Relaxed structures from a DFT study of Ir on Al's site in Al7BN8 (Cm)

They can include metastable forms and reference structures, such as a clean host or a free molecule. Learned potentials proposed many of the starting structures, and made any amorphous part.

A periodic cell (Al41B6IrN48, charge -2, net moment 2 μB), relaxed in HSE06 with forces of up to 0.12 eV/Å left:
96
Lattice="9.7657 0 0.0055 4.8829 -9.1373 0.0027 -0.0177 0 -10.5579" pbc="T T T"
Al 4.982 -6.11 -10.542
N 10.432 -7.604 -9.666
Al 12.314 -7.581 -9.661
Al 2.465 -4.594 -9.673
N 5.478 -4.551 -9.674
Al 7.373 -4.614 -9.708
N 10.347 -4.608 -9.671
N 5.5 -1.553 -9.656
Al 7.377 -1.555 -9.678
N 10.383 -1.502 -9.654
N 5.313 -7.65 -9.65
Al 2.497 -1.429 -9.638
Ir 7.542 -7.337 -9.454
Al 4.974 -7.621 -7.869
Al 9.805 -7.644 -7.889
Al 4.96 -4.592 -7.892
Al 9.807 -4.573 -7.895
Al 4.95 -1.519 -7.882
Al 9.839 -1.541 -7.88
N 12.796 -7.478 -7.785
N 3.03 -4.72 -7.825
N 7.901 -4.376 -7.814
N 7.924 -1.62 -7.85
N 3.039 -1.427 -7.791
N 7.94 -7.892 -7.511
N 5.692 -3.047 -7.053
B 7.356 -3.03 -7.057
N 5.541 -6.094 -7.009
Al 7.391 -6.099 -7.044
N 10.577 -6.105 -7.045
B 12.215 -6.113 -7.029
Al 2.498 -3.071 -7.005
N 10.424 -3.062 -7.025
N 0.814 -0.031 -7.004
N 5.549 -0.018 -7.008
Al 7.382 0.001 -7.004
B 2.455 -0.033 -6.924
N 7.853 -3.001 -5.533
N 12.753 -6.113 -5.427
Al 4.883 -6.104 -5.303
N 8.008 -6.07 -5.274
Al 9.888 -6.093 -5.289
N 3.143 -3.058 -5.278
Al 5.017 -3.051 -5.293
Al 9.749 -3.075 -5.304
N 2.964 -0.059 -5.324
Al 0.113 -0.025 -5.27
Al 4.864 -0.022 -5.298
N 8.004 -0.005 -5.268
Al 7.394 -4.515 -4.468
Al 12.239 -7.65 -4.391
N 5.483 -7.607 -4.381
Al 7.361 -7.58 -4.399
N 10.35 -7.648 -4.38
Al 2.538 -4.561 -4.396
N 5.502 -4.601 -4.39
N 10.454 -4.562 -4.428
N 10.352 -1.579 -4.362
N 5.505 -1.515 -4.374
Al 7.389 -1.512 -4.38
Al 2.476 -1.602 -4.349
N 8.105 -4.157 -2.866
Al 9.864 -4.508 -2.656
Al 4.91 -7.677 -2.614
Al 9.825 -7.589 -2.593
Al 5.011 -4.574 -2.598
Al 4.966 -1.538 -2.593
Al 9.807 -1.546 -2.585
N 12.781 -7.718 -2.55
N 7.879 -7.529 -2.537
N 3.084 -4.452 -2.545
N 3.051 -1.685 -2.528
N 7.897 -1.278 -2.521
N 10.588 -9.122 -1.769
B 12.222 -9.117 -1.759
N 5.691 -6.177 -1.767
N 10.416 -6.062 -1.775
Al 12.253 -6.071 -1.731
B 2.481 -3.025 -1.713
N 5.56 -3.049 -1.728
Al 7.41 -2.957 -1.742
N 10.653 -3.034 -1.74
N 0.657 -0.029 -1.748
Al 2.495 -0.048 -1.699
B 7.2 -6.462 -1.612
N 7.89 -5.891 -0.497
N 7.864 -0.002 -0.162
N 2.993 -3.033 -0.125
Al 9.922 -9.135 0
Al 9.72 -6.117 -0.04
N 12.884 -6.064 -0.012
Al 9.904 -3.05 -0.002
Al 4.889 -3.045 -0.015
N 8.03 -3.04 0
Al 0.004 -0.009 -0.022
N 3.197 -0.026 -0.036

A periodic cell (Al41B6IrN48, charge -1, net moment 3 μB), relaxed in HSE06:
96
Lattice="9.7657 0 0.0055 4.8829 -9.1373 0.0027 -0.0177 0 -10.5579" pbc="T T T"
N 5.267 -7.647 -9.662
N 10.421 -7.598 -9.658
Al 12.314 -7.58 -9.668
Al 2.474 -4.597 -9.673
Al 7.373 -4.556 -9.679
N 10.359 -4.601 -9.657
N 5.483 -4.541 -9.666
N 5.499 -1.557 -9.655
Al 7.373 -1.559 -9.669
Al 2.492 -1.465 -9.663
N 10.377 -1.499 -9.661
Ir 7.421 -7.456 -9.552
Al 4.943 -7.609 -7.866
Al 9.846 -7.646 -7.877
Al 4.955 -4.589 -7.888
Al 9.827 -4.561 -7.882
Al 4.956 -1.521 -7.882
Al 9.845 -1.53 -7.881
N 12.783 -7.476 -7.786
N 3.031 -4.709 -7.825
N 7.913 -4.407 -7.809
N 7.927 -1.645 -7.826
N 3.041 -1.412 -7.81
N 7.972 -7.835 -7.571
N 5.538 -6.094 -7.014
Al 7.383 -6.106 -7.03
N 10.581 -6.093 -7.038
B 12.211 -6.104 -7.022
Al 2.501 -3.056 -7.011
N 5.707 -3.052 -7.042
B 7.345 -3.054 -7.032
N 10.426 -3.049 -7.019
N 0.826 -0.008 -7.025
B 2.472 -0.013 -6.962
N 5.557 -0.024 -7.008
Al 7.387 -0.005 -7
N 12.74 -6.095 -5.42
N 7.859 -3.036 -5.44
N 2.975 -0.038 -5.369
Al 4.875 -6.095 -5.303
N 8.01 -6.078 -5.283
Al 9.884 -6.095 -5.286
N 3.131 -3.055 -5.282
Al 9.758 -3.05 -5.306
Al 5.009 -3.046 -5.29
Al 0.132 -0.007 -5.277
Al 4.874 -0.01 -5.301
N 8.02 -0.004 -5.272
N 5.495 -7.591 -4.384
Al 7.379 -7.579 -4.399
N 10.377 -7.643 -4.389
Al 12.26 -7.649 -4.389
N 5.487 -4.591 -4.389
Al 7.368 -4.587 -4.42
Al 2.494 -4.543 -4.394
N 10.381 -4.546 -4.388
Al 2.489 -1.579 -4.37
N 10.372 -1.56 -4.374
N 5.497 -1.506 -4.378
Al 7.378 -1.494 -4.389
Al 4.964 -7.622 -2.602
Al 9.84 -7.603 -2.608
N 7.924 -7.473 -2.566
N 7.921 -4.655 -2.605
Al 4.956 -4.551 -2.608
Al 9.838 -4.581 -2.609
N 3.04 -4.435 -2.551
Al 4.953 -1.533 -2.599
Al 9.843 -1.514 -2.596
N 12.811 -7.744 -2.547
N 3.034 -1.664 -2.538
N 7.925 -1.391 -2.546
N 5.707 -6.081 -1.779
N 10.439 -6.094 -1.756
B 7.354 -6.042 -1.796
N 10.595 -3.049 -1.756
N 5.723 0 -1.778
B 7.343 -0.009 -1.75
Al 7.393 -9.116 -1.723
Al 12.271 -6.089 -1.734
B 2.459 -3.04 -1.739
N 5.547 -3.043 -1.738
Al 7.389 -3.043 -1.726
N 0.67 0 -1.748
N 7.914 -5.918 -0.349
N 7.855 -0.019 -0.173
N 2.979 -3.045 -0.148
Al 5.011 -6.085 -0.014
Al 9.766 -6.107 -0.029
N 12.892 -6.065 -0.015
Al 9.902 -3.051 0.003
Al 4.88 -3.043 -0.022
N 8.028 -3.035 0
N 3.209 -0.056 -0.048
Al 5.06 -0.001 -0.006
Al 9.753 -0.018 -0.034

A periodic cell (Al41B6IrN48, charge +4), relaxed in DD-RSH-CAM with forces of up to 0.33 eV/Å left:
96
Lattice="9.7657 0 0.0055 4.8829 -9.1373 0.0027 -0.0177 0 -10.5579" pbc="T T T"
N 7.78 -9.092 -10.486
Al 9.89 -6.076 -10.521
Al 9.893 -3.057 -10.526
N 8.017 -3.047 -10.545
Al 9.652 -0.047 -10.508
N 7.973 -6.061 -10.353
N 12.701 -9.133 -10.251
N 5.546 -7.584 -9.6
Ir 7.463 -7.613 -9.58
N 10.48 -7.568 -9.647
Al 2.53 -4.588 -9.638
N 10.414 -4.575 -9.614
N 5.494 -4.515 -9.646
Al 2.429 -1.57 -9.557
N 5.51 -1.528 -9.641
N 10.344 -1.502 -9.595
Al 12.369 -7.476 -9.491
Al 7.347 -4.434 -9.547
Al 7.428 -1.644 -9.486
Al 10.026 -7.574 -7.865
N 8.099 -7.385 -7.929
Al 4.954 -4.57 -7.855
Al 4.961 -1.501 -7.857
N 3.059 -4.711 -7.793
Al 9.861 -4.547 -7.84
N 7.934 -4.349 -7.765
Al 9.804 -1.591 -7.816
Al 4.983 -7.617 -7.742
N 12.852 -7.447 -7.692
N 7.916 -1.692 -7.695
N 2.999 -1.423 -7.727
N 10.418 -9.121 -7.012
N 5.563 -6.079 -6.983
N 10.633 -6.058 -6.994
N 10.436 -3.061 -6.955
N 5.693 -3.035 -7.013
B 7.345 -3.017 -6.954
N 0.845 -0.076 -6.97
Al 7.379 -0.01 -6.979
B 12.26 -6.057 -6.944
Al 7.367 -5.91 -6.947
Al 2.493 -3.135 -6.932
B 2.308 -0.437 -6.768
N 12.741 -6.063 -5.382
N 7.853 -3.057 -5.387
N 2.942 -0.084 -5.435
Al 4.863 -6.078 -5.269
N 8.005 -6.098 -5.269
Al 9.881 -6.08 -5.265
Al 4.983 -3.054 -5.267
Al 9.751 -3.059 -5.251
Al 4.865 -0.022 -5.307
N 7.981 -0.007 -5.26
N 3.112 -3.065 -5.219
Al 0.07 -0.029 -5.216
Al 7.332 -7.615 -4.481
Al 12.209 -7.623 -4.459
N 5.473 -7.606 -4.383
N 10.327 -7.644 -4.392
N 5.483 -4.589 -4.363
Al 7.351 -4.588 -4.408
N 5.459 -1.506 -4.375
Al 7.33 -1.518 -4.436
N 10.352 -4.556 -4.335
Al 2.462 -4.541 -4.34
Al 2.464 -1.613 -4.314
N 10.361 -1.555 -4.325
N 12.762 -7.781 -2.601
Al 4.909 -7.653 -2.624
Al 9.805 -7.564 -2.624
N 7.856 -7.446 -2.585
Al 9.831 -4.592 -2.573
Al 4.91 -4.51 -2.61
Al 4.92 -1.542 -2.603
Al 9.816 -1.512 -2.567
N 7.883 -1.357 -2.579
N 7.871 -4.747 -2.546
N 3.007 -4.432 -2.492
N 3.01 -1.613 -2.479
B 12.131 -9.136 -2.242
B 7.198 -6.083 -2.195
N 10.646 -9.121 -1.877
Al 7.295 -9.104 -1.778
N 5.717 -6.091 -1.828
N 5.467 -9.12 -1.665
N 10.41 -6.103 -1.708
Al 12.251 -6.106 -1.703
B 2.424 -3.05 -1.696
N 5.521 -3.029 -1.722
Al 7.341 -3.039 -1.696
N 10.56 -3.043 -1.723
N 2.978 -3.014 -0.105
Al 10.758 -9.124 -0.023
N 12.972 -6.088 0.007
Al 5.063 -6.013 -0.045
Al 4.88 -3 -0.005

A periodic cell (Al41B6IrN48, charge +3, net moment 1 μB), relaxed in DD-RSH-CAM:
96
Lattice="9.7657 0 0.0055 4.8829 -9.1373 0.0027 -0.0177 0 -10.5579" pbc="T T T"
Al 9.858 -6.052 -10.53
Al 9.884 -3.051 -10.536
N 8.004 -3.045 -10.547
N 3.117 -0.001 -10.549
N 7.959 -6.016 -10.401
N 10.394 -7.594 -9.655
Al 12.297 -7.589 -9.66
N 5.587 -7.617 -9.642
Ir 7.538 -7.59 -9.568
Al 2.523 -4.61 -9.641
N 10.412 -4.569 -9.613
N 5.478 -4.532 -9.644
Al 7.335 -4.426 -9.553
Al 7.363 -1.55 -9.648
Al 2.443 -1.541 -9.61
N 5.463 -1.544 -9.634
N 10.354 -1.49 -9.628
N 8.11 -7.383 -7.882
Al 4.941 -4.58 -7.859
Al 9.785 -1.578 -7.86
Al 4.971 -7.633 -7.811
Al 10.026 -7.565 -7.847
N 12.833 -7.532 -7.822
N 3.046 -4.718 -7.789
Al 9.84 -4.54 -7.848
N 7.913 -4.338 -7.763
N 7.89 -1.647 -7.802
Al 4.955 -1.51 -7.845
N 2.992 -1.42 -7.744
N 10.41 -9.124 -7.004
N 5.543 -6.1 -7.006
N 10.637 -6.047 -6.997
B 12.234 -6.034 -6.96
Al 7.351 -5.916 -6.956
N 5.687 -3.04 -7.019
B 7.328 -3.009 -6.991
N 10.418 -3.046 -6.978
N 0.84 -0.078 -6.986
Al 7.376 -0.016 -6.984
Al 2.479 -3.123 -6.948
B 2.302 -0.431 -6.781
N 12.736 -6.095 -5.404
N 7.845 -3.026 -5.404
N 2.94 -0.088 -5.437
Al 4.858 -6.093 -5.287
N 8.007 -6.093 -5.279
Al 9.887 -6.088 -5.259
Al 9.742 -3.05 -5.267
Al 4.992 -3.049 -5.265
Al 4.868 -0.024 -5.295
N 7.987 -0.009 -5.26
N 3.115 -3.069 -5.239
Al 0.075 -0.03 -5.228
Al 7.336 -7.611 -4.475
N 10.335 -7.65 -4.379
Al 12.224 -7.655 -4.389
N 5.474 -7.606 -4.391
Al 2.471 -4.552 -4.359
N 5.484 -4.598 -4.381
Al 7.356 -4.578 -4.422
N 10.358 -4.551 -4.353
N 5.469 -1.505 -4.365
Al 7.347 -1.492 -4.366
Al 2.467 -1.621 -4.316
N 10.362 -1.561 -4.337
Al 4.911 -7.651 -2.624
Al 9.835 -7.588 -2.602
N 7.874 -7.449 -2.593
N 7.88 -4.75 -2.566
Al 9.837 -4.593 -2.585
Al 4.92 -4.523 -2.619
Al 4.951 -1.537 -2.59
Al 9.812 -1.525 -2.572
N 12.776 -7.754 -2.538
N 3.017 -4.434 -2.511
N 3.028 -1.64 -2.493
N 7.899 -1.399 -2.519
B 7.213 -6.092 -2.185
Al 7.34 -9.119 -1.77
N 10.575 -9.13 -1.76
N 5.727 -6.094 -1.832
B 7.336 -0.003 -1.766
N 5.525 -9.13 -1.724
N 10.416 -6.095 -1.708
Al 12.265 -6.099 -1.71
B 2.434 -3.055 -1.711
Al 7.356 -3.058 -1.706
N 10.573 -3.052 -1.729
N 5.528 -3.049 -1.722
N 2.976 -3.034 -0.113
N 7.867 0 -0.13
N 12.958 -6.102 0.007
Al 5.068 -6.046 -0.041
Al 4.871 -3.036 -0.012
Al 5.118 -0.01 -0.004
Al 9.754 -0.035 -0.023

A periodic cell (Al41B6IrN48, charge +2), relaxed in DD-RSH-CAM with forces of up to 0.16 eV/Å left:
96
Lattice="9.7657 0 0.0055 4.8829 -9.1373 0.0027 -0.0177 0 -10.5579" pbc="T T T"
Al 5.015 -6.061 -10.551
Al 4.858 -3.039 -10.553
N 12.905 -6.094 -10.527
N 8.008 -3.018 -10.536
Al 9.882 -3.038 -10.529
N 3.137 -0.06 -10.528
N 10.328 -7.574 -9.676
Al 12.265 -7.581 -9.651
Ir 7.592 -7.544 -9.678
N 5.582 -7.618 -9.641
Al 2.497 -4.606 -9.63
N 10.377 -4.579 -9.62
N 5.486 -4.535 -9.628
Al 7.346 -4.447 -9.611
Al 2.435 -1.533 -9.594
N 5.472 -1.545 -9.618
Al 7.365 -1.54 -9.632
N 10.347 -1.49 -9.61
Al 9.962 -7.549 -7.855
N 8.075 -7.361 -7.934
Al 5.001 -7.624 -7.827
N 12.831 -7.512 -7.813
N 3.045 -4.713 -7.786
Al 4.947 -4.576 -7.847
Al 9.831 -4.546 -7.845
N 7.906 -4.352 -7.785
N 7.889 -1.637 -7.785
Al 9.785 -1.572 -7.843
Al 4.952 -1.504 -7.833
N 2.992 -1.42 -7.724
N 10.402 -9.106 -7.005
Al 12.254 -9.133 -6.973
N 5.537 -6.093 -6.986
N 10.638 -6.053 -6.996
B 12.239 -6.054 -6.965
Al 7.35 -5.938 -6.956
N 10.417 -3.051 -6.974
N 5.689 -3.035 -7.006
B 7.327 -3.013 -6.992
N 0.839 -0.075 -6.967
Al 2.481 -3.122 -6.938
B 2.308 -0.41 -6.769
N 12.746 -6.097 -5.391
N 7.849 -3.039 -5.395
N 2.945 -0.077 -5.414
Al 4.871 -6.094 -5.266
N 8.017 -6.098 -5.266
Al 9.899 -6.089 -5.251
Al 9.745 -3.051 -5.26
Al 4.871 -0.016 -5.287
N 7.996 -0.003 -5.252
N 3.126 -3.069 -5.23
Al 5.006 -3.055 -5.248
Al 0.09 -0.017 -5.21
N 10.352 -7.651 -4.368
Al 12.241 -7.652 -4.366
N 5.49 -7.6 -4.359
Al 7.358 -7.591 -4.392
N 5.495 -4.599 -4.354
Al 7.371 -4.596 -4.37
N 10.374 -4.546 -4.351
N 5.481 -1.501 -4.36
Al 7.361 -1.493 -4.361
Al 2.488 -4.553 -4.344
Al 2.478 -1.616 -4.306
N 10.37 -1.561 -4.329
Al 4.952 -7.626 -2.582
Al 9.841 -7.599 -2.589
Al 9.846 -4.573 -2.583
Al 4.953 -4.541 -2.581
Al 4.966 -1.537 -2.581
Al 9.826 -1.514 -2.559
N 12.803 -7.75 -2.521
N 7.913 -7.484 -2.528
N 7.915 -4.694 -2.53
N 3.039 -4.432 -2.499
N 3.043 -1.655 -2.484
N 7.914 -1.383 -2.513
B 7.314 -6.048 -1.811
N 5.54 -9.134 -1.706
N 10.6 -9.133 -1.75
B 12.232 -9.132 -1.747
N 5.713 -6.083 -1.75
N 10.449 -6.087 -1.741
Al 12.285 -6.095 -1.705
B 2.45 -3.056 -1.701
N 5.543 -3.04 -1.704
Al 7.377 -3.034 -1.7
N 10.592 -3.044 -1.718
Al 2.48 -0.003 -1.744
N 7.91 -5.975 -0.217
N 12.752 -9.125 -0.106
N 2.978 -3.042 -0.093
Al 9.84 -6.032 -0.039
Al 0.007 -0.008 -0.002
Al 5.091 -0.024 -0.004

A periodic cell (Al41B6IrN48, charge +1, net moment 1 μB), relaxed in DD-RSH-CAM with forces of up to 0.13 eV/Å left:
96
Lattice="9.7657 0 0.0055 4.8829 -9.1373 0.0027 -0.0177 0 -10.5579" pbc="T T T"
Al 4.873 -9.132 -10.554
N 12.89 -6.106 -10.524
N 8.015 -3.034 -10.542
Al 9.892 -3.038 -10.536
Al 7.352 -4.497 -9.652
N 5.556 -7.616 -9.626
Ir 7.582 -7.594 -9.58
N 10.233 -7.583 -9.625
Al 12.217 -7.574 -9.633
Al 2.491 -4.603 -9.644
N 10.373 -4.591 -9.641
N 5.481 -4.544 -9.639
N 5.497 -1.556 -9.634
Al 7.38 -1.557 -9.637
Al 2.465 -1.515 -9.616
N 10.364 -1.487 -9.627
Al 4.949 -4.59 -7.855
Al 9.837 -4.569 -7.861
Al 4.953 -1.525 -7.854
Al 4.96 -7.62 -7.834
Al 9.863 -7.641 -7.789
N 12.794 -7.506 -7.81
N 3.031 -4.713 -7.797
N 7.917 -4.471 -7.817
N 7.915 -1.67 -7.794
Al 9.833 -1.55 -7.843
N 3.033 -1.413 -7.787
N 7.931 -7.828 -7.624
N 5.537 -6.101 -6.993
N 10.593 -6.095 -7.007
B 12.22 -6.084 -6.985
Al 2.494 -3.064 -6.973
N 5.706 -3.056 -7.017
N 10.423 -3.062 -6.995
B 7.327 -3.039 -6.99
N 0.816 -0.021 -6.997
N 5.553 -0.026 -6.982
Al 7.389 -0.022 -6.974
Al 7.364 -6.069 -6.941
B 2.433 -0.044 -6.923
N 12.741 -6.099 -5.404
N 7.859 -3.05 -5.414
N 2.972 -0.031 -5.368
Al 4.872 -6.099 -5.275
N 3.133 -3.056 -5.253
Al 5.01 -3.053 -5.26
Al 9.759 -3.053 -5.28
Al 4.877 -0.019 -5.268
N 8.016 -0.007 -5.253
N 8.021 -6.094 -5.245
Al 9.899 -6.092 -5.247
Al 0.122 -0.012 -5.244
Al 12.255 -7.655 -4.372
N 5.492 -7.596 -4.36
Al 7.371 -7.588 -4.37
N 10.374 -7.648 -4.363
N 5.49 -4.599 -4.365
Al 7.368 -4.597 -4.378
Al 2.494 -4.542 -4.368
N 10.381 -4.545 -4.36
Al 2.484 -1.581 -4.354
N 5.497 -1.512 -4.355
Al 7.376 -1.494 -4.368
N 10.37 -1.56 -4.345
Al 4.953 -7.625 -2.587
Al 9.843 -7.6 -2.589
N 7.922 -4.673 -2.551
Al 9.847 -4.573 -2.589
Al 4.955 -4.545 -2.589
Al 4.961 -1.54 -2.585
Al 9.838 -1.511 -2.57
N 12.803 -7.748 -2.522
N 7.921 -7.479 -2.533
N 3.04 -4.438 -2.518
N 3.039 -1.655 -2.508
N 7.923 -1.381 -2.517
N 10.608 -9.134 -1.751
N 5.7 -6.084 -1.76
B 7.326 -6.057 -1.784
N 5.54 -9.13 -1.708
Al 7.367 -9.125 -1.746
B 12.229 -9.13 -1.748
N 10.443 -6.09 -1.732
Al 12.28 -6.093 -1.705
B 2.455 -3.045 -1.721
N 5.548 -3.043 -1.714
Al 7.385 -3.035 -1.708
N 10.596 -3.043 -1.73
N 7.874 -6.003 -0.272
N 12.74 -9.118 -0.096
N 2.984 -3.042 -0.117
Al 5.033 -6.078 0
Al 9.775 -6.047 -0.041
Al 4.883 -3.046 -0.004
N 3.184 -0.054 -0.024
Al 5.085 -0.032 -0.006

A periodic cell (Al41B6IrN48, net moment 2 μB), relaxed in DD-RSH-CAM:
96
Lattice="9.7657 0 0.0055 4.8829 -9.1373 0.0027 -0.0177 0 -10.5579" pbc="T T T"
Al 4.889 -9.124 -10.549
Al 5.013 -6.08 -10.546
N 12.88 -6.109 -10.526
N 8.012 -3.03 -10.534
Al 9.887 -3.037 -10.532
Al 7.356 -4.524 -9.651
N 5.526 -7.608 -9.626
N 10.225 -7.586 -9.627
Al 12.209 -7.579 -9.636
Ir 7.576 -7.536 -9.567
Al 2.486 -4.609 -9.647
N 10.368 -4.592 -9.637
N 5.477 -4.54 -9.637
N 5.51 -1.557 -9.628
Al 7.385 -1.553 -9.637
Al 2.479 -1.508 -9.636
N 10.369 -1.49 -9.628
Al 4.952 -4.591 -7.857
Al 9.83 -4.565 -7.859
Al 4.955 -1.526 -7.856
Al 4.966 -7.612 -7.846
Al 9.837 -7.648 -7.789
N 12.788 -7.502 -7.807
N 3.029 -4.717 -7.798
N 7.914 -4.438 -7.796
N 7.924 -1.661 -7.794
Al 9.842 -1.543 -7.846
N 3.039 -1.42 -7.791
N 7.937 -7.827 -7.565
N 5.534 -6.098 -6.99
Al 7.369 -6.095 -6.974
N 10.586 -6.097 -7.008
B 12.216 -6.089 -6.991
Al 2.498 -3.062 -6.982
N 5.707 -3.056 -7.015
B 7.34 -3.052 -6.998
N 10.426 -3.059 -6.994
N 0.819 -0.015 -6.998
N 5.556 -0.027 -6.98
Al 7.39 -0.019 -6.974
B 2.453 -0.021 -6.929
N 12.743 -6.101 -5.403
N 7.861 -3.045 -5.41
N 2.975 -0.038 -5.352
Al 4.875 -6.098 -5.276
N 3.132 -3.061 -5.26
Al 5.009 -3.051 -5.262
Al 9.759 -3.053 -5.281
Al 4.875 -0.02 -5.267
N 8.018 -0.005 -5.251
N 8.013 -6.085 -5.25
Al 9.888 -6.093 -5.25
Al 0.127 -0.01 -5.248
Al 12.255 -7.654 -4.369
N 5.494 -7.595 -4.359
Al 7.376 -7.584 -4.368
N 10.374 -7.646 -4.362
N 5.487 -4.596 -4.364
Al 7.366 -4.593 -4.386
Al 2.495 -4.546 -4.372
N 10.384 -4.547 -4.363
Al 2.483 -1.587 -4.357
N 5.499 -1.512 -4.352
Al 7.378 -1.494 -4.366
N 10.367 -1.561 -4.347
Al 4.962 -7.624 -2.583
Al 9.84 -7.603 -2.583
N 7.921 -4.659 -2.566
Al 9.843 -4.575 -2.591
Al 4.955 -4.548 -2.586
Al 4.955 -1.54 -2.579
Al 9.841 -1.511 -2.569
N 12.809 -7.746 -2.523
N 7.923 -7.483 -2.533
N 3.041 -4.448 -2.524
N 3.034 -1.675 -2.529
N 7.925 -1.383 -2.515
N 5.699 -6.08 -1.755
B 7.336 -6.041 -1.769
N 5.545 -9.133 -1.713
N 10.612 -9.135 -1.746
B 12.232 -9.132 -1.738
N 10.442 -6.09 -1.733
Al 12.278 -6.096 -1.705
B 2.458 -3.05 -1.721
N 5.547 -3.043 -1.711
Al 7.387 -3.036 -1.7
N 10.594 -3.048 -1.73
Al 2.497 -0.004 -1.731
N 7.879 -5.933 -0.296
N 12.749 -9.117 -0.101
N 2.983 -3.067 -0.122
N 3.196 -0.132 -0.06
Al 9.755 -6.045 -0.04
Al 4.881 -3.044 0.002
Al 5.04 -0.043 -0.004

A periodic cell (Al41B6IrN48, charge -1, net moment 1 μB), relaxed in DD-RSH-CAM with forces of up to 0.20 eV/Å left:
96
Lattice="9.7657 0 0.0055 4.8829 -9.1373 0.0027 -0.0177 0 -10.5579" pbc="T T T"
Al 4.902 -9.107 -10.553
Al 4.981 -6.102 -10.536
N 12.853 -6.101 -10.549
Al 2.472 -4.597 -9.672
Al 7.357 -4.558 -9.723
N 10.351 -4.595 -9.678
N 5.474 -4.548 -9.673
N 5.508 -1.544 -9.654
Al 7.385 -1.539 -9.675
N 5.533 -7.601 -9.627
N 10.195 -7.568 -9.649
Al 12.186 -7.569 -9.65
Al 2.485 -1.467 -9.634
N 10.373 -1.488 -9.647
Ir 7.628 -7.433 -9.52
Al 4.979 -7.623 -7.867
Al 4.96 -4.597 -7.887
Al 9.816 -4.573 -7.896
Al 4.952 -1.529 -7.879
Al 9.838 -1.548 -7.872
Al 9.804 -7.661 -7.802
N 12.783 -7.497 -7.825
N 3.029 -4.725 -7.826
N 7.906 -4.422 -7.84
N 7.925 -1.636 -7.849
N 3.041 -1.435 -7.793
N 7.929 -7.893 -7.529
N 5.697 -3.057 -7.054
B 7.352 -3.041 -7.054
N 5.54 -6.102 -7.011
Al 7.38 -6.114 -7.024
N 10.58 -6.108 -7.039
B 12.219 -6.105 -7.024
Al 2.498 -3.075 -7
N 10.426 -3.068 -7.028
N 0.809 -0.032 -7.004
N 5.556 -0.034 -6.995
Al 7.389 -0.02 -7
B 2.455 -0.039 -6.923
N 7.859 -3.013 -5.537
N 12.759 -6.119 -5.435
Al 4.888 -6.106 -5.301
N 8.011 -6.075 -5.27
Al 9.891 -6.088 -5.278
N 3.149 -3.063 -5.282
Al 5.022 -3.055 -5.29
Al 9.754 -3.072 -5.308
N 2.968 -0.057 -5.325
Al 0.116 -0.024 -5.267
Al 4.869 -0.033 -5.281
N 8.009 -0.005 -5.271
Al 7.398 -4.517 -4.464
Al 12.24 -7.653 -4.396
N 5.485 -7.607 -4.378
Al 7.361 -7.579 -4.392
N 10.351 -7.649 -4.379
Al 2.542 -4.561 -4.402
N 5.506 -4.604 -4.388
N 10.46 -4.557 -4.433
Al 2.475 -1.608 -4.36
N 10.351 -1.577 -4.361
N 5.513 -1.522 -4.369
Al 7.394 -1.51 -4.383
N 8.109 -4.15 -2.863
Al 9.871 -4.485 -2.674
Al 4.911 -7.672 -2.617
N 12.782 -7.711 -2.551
Al 9.827 -7.585 -2.595
Al 5.015 -4.566 -2.599
Al 4.968 -1.539 -2.595
Al 9.809 -1.531 -2.582
N 7.879 -7.525 -2.524
N 3.088 -4.457 -2.545
N 3.052 -1.689 -2.544
N 7.9 -1.264 -2.515
N 10.59 -9.111 -1.759
B 12.225 -9.098 -1.766
N 5.688 -6.175 -1.756
N 10.424 -6.047 -1.795
Al 7.411 -2.941 -1.753
Al 12.263 -6.069 -1.735
B 2.482 -3.028 -1.722
N 5.564 -3.044 -1.726
N 10.653 -3.025 -1.74
Al 2.482 -0.065 -1.722
N 0.648 -0.016 -1.736
B 7.196 -6.457 -1.607
N 7.872 -5.904 -0.462
N 12.748 -9.088 -0.116
Al 9.722 -6.036 -0.105
N 2.995 -3.054 -0.125
N 3.178 -0.112 -0.071
Al 4.888 -3.038 -0.017
N 8.032 -3.018 -0.012
Al 9.907 -3.028 -0.006
Al 5 -0.029 -0.02
